Computed values

NiPdTe4 (space group C2/m)
functional: PBE
density of states N(E) averaged over approximately E_F ± 0.2 eV: 0.511 states/eV per atom

ordered Cs0.25Rb0.75 (space group Fm-3m)
functional: r2SCAN
density of states N(E) averaged over approximately E_F ± 0.2 eV: 0.881 states/eV per atom
average electron speed at the Fermi level: 5.816 10⁵ m/s

Ti5C2N3 (space group C2/m)
functional: optB88-vdW
density of states N(E) averaged over approximately E_F ± 0.2 eV: 0.344 states/eV per atom

4H-Ag (space group P63/mmc), (10-10) surface, 5.1 Å film
functional: SCC-DFTB (tight binding)
remark: doubtful
density of states N(E) averaged over approximately E_F ± 0.2 eV: 0.343 states/eV per atom

Fe3Sn (space group P63/mmc), (0001) surface, 8.5 Å film
functional: LDA (VWN)
density of states N(E) averaged over approximately E_F ± 0.2 eV: 0.775 states/eV per atom
spin polarization near the Fermi level: -31.24 %
maximum site-projected spin moment: 2.302 μ_B

Be2B, (111) film, about 11 Å thick, with Ti for the outermost Be
functional: PBE
density of states N(E) averaged over approximately E_F ± 0.2 eV: 0.402 states/eV per atom
spin polarization near the Fermi level: 34.40 %
maximum site-projected spin moment: 0.396 μ_B

Ni2GeSi (space group P21/m)
functional: PBEsol
density of states N(E) averaged over approximately E_F ± 0.2 eV: 0.265 states/eV per atom
shear modulus (VRH average): 77.04 GPa
Young's modulus (Voigt–Reuss–Hill average): 200.4 GPa

rutile IrO2 (1 0 0), 9.1 Å slab
functional: PBE
density of states N(E) averaged over approximately E_F ± 0.2 eV: 0.766 states/eV per atom

SnPtCdLi (1 1 0) (space group F-43m), 9.2 Å slab
functional: r2SCAN+rVV10
density of states N(E) averaged over approximately E_F ± 0.2 eV: 0.306 states/eV per atom

NiY, (001) thin film, thickness ~11 Å, Al replacing the outermost Ni atoms
functional: r2SCAN
density of states N(E) averaged over approximately E_F ± 0.2 eV: 0.896 states/eV per atom

CuZrSiP (space group P4/nmm)
functional: r2SCAN
density of states N(E) averaged over approximately E_F ± 0.2 eV: 0.150 states/eV per atom

ordered Mg0.5Hg0.5S (1 1 0) (space group P4/mmm), 8.1 Å slab
functional: PBE
remark: doubtful
density of states N(E) averaged over approximately E_F ± 0.2 eV: 0.118 states/eV per atom

ReWSe4 (space group Cm), two-dimensional crystal, number of layers: 3
functional: optB88-vdW
density of states N(E) averaged over approximately E_F ± 0.2 eV: 0.444 states/eV per atom

VTaC2, (11-20) film, about 9 Å thick ({110} on the underlying cubic axes), with Hf for the outermost V
functional: WC
density of states N(E) averaged over approximately E_F ± 0.2 eV: 0.474 states/eV per atom

MoTi (0 1 0) (space group Cmmm), 9.2 Å slab
functional: PBEsol
density of states N(E) averaged over approximately E_F ± 0.2 eV: 1.116 states/eV per atom

hcp Sr (10-10), 10.8 Å slab
functional: optB86b-vdW
remark: doubtful
density of states N(E) averaged over approximately E_F ± 0.2 eV: 1.396 states/eV per atom

W2Ta (0 0 1) (space group Fmmm), 20.2 Å slab
functional: LDA
density of states N(E) averaged over approximately E_F ± 0.2 eV: 0.550 states/eV per atom

C54 TiGe2 (1 0 0) (space group Fddd), 11.2 Å slab
functional: LDA
density of states N(E) averaged over approximately E_F ± 0.2 eV: 0.659 states/eV per atom

MgIn2Sb (space group Cm), (010) surface, 6.2 Å film
functional: PBE+D3(BJ)
density of states N(E) averaged over approximately E_F ± 0.2 eV: 0.343 states/eV per atom

Au (1 1 0), 4.3 Å slab
functional: PBEsol+D3(BJ)
density of states N(E) averaged over approximately E_F ± 0.2 eV: 0.330 states/eV per atom

MgBaGe, (100) thin film, thickness ~12 Å, In replacing the outermost Mg atoms
functional: PBE
density of states N(E) averaged over approximately E_F ± 0.2 eV: 0.372 states/eV per atom

Ni2Si (1 1 0) (space group Fm-3m), 16.9 Å slab
functional: r2SCAN
density of states N(E) averaged over approximately E_F ± 0.2 eV: 0.535 states/eV per atom

ordered HfS0.5SeTe0.5 (space group Pm)
functional: rev-vdW-DF2
density of states N(E) averaged over approximately E_F ± 0.2 eV: 0.118 states/eV per atom

CuNi (0 0 1) (space group C2/m), 8.4 Å slab
functional: r2SCAN+rVV10
density of states N(E) averaged over approximately E_F ± 0.2 eV: 1.157 states/eV per atom

TaP (space group P-6m2), (11-20) surface, 11.5 Å film
functional: r2SCAN
density of states N(E) averaged over approximately E_F ± 0.2 eV: 0.335 states/eV per atom

AlCu3 (0 1 0) (space group P2_1/m), 8.1 Å slab
functional: PBE+D3
remark: doubtful
density of states N(E) averaged over approximately E_F ± 0.2 eV: 0.312 states/eV per atom

GeScSbSe4 (space group R3m)
functional: vdW-DF-cx
density of states N(E) averaged over approximately E_F ± 0.2 eV: 0.317 states/eV per atom

fcc Ti
functional: PBE
density of states N(E) averaged over approximately E_F ± 0.2 eV: 1.720 states/eV per atom
average electron speed at the Fermi level: 3.376 10⁵ m/s

BaPtSi3 (space group I4mm), (100) surface, 8.8 Å film
functional: WC
remark: doubtful
density of states N(E) averaged over approximately E_F ± 0.2 eV: 0.370 states/eV per atom

PdPtGe2 (0 1 0) (space group Pmn2_1), 11.4 Å slab
functional: LDA
density of states N(E) averaged over approximately E_F ± 0.2 eV: 0.324 states/eV per atom

ordered W0.5Mo0.5Ge0.5Si1.5 (1 1 0) (space group P4mm), 6.8 Å slab
functional: PBEsol
density of states N(E) averaged over approximately E_F ± 0.2 eV: 0.670 states/eV per atom

Rb3Bi (space group P63/mmc)
functional: PBE
remark: doubtful
density of states N(E) averaged over approximately E_F ± 0.2 eV: 0.084 states/eV per atom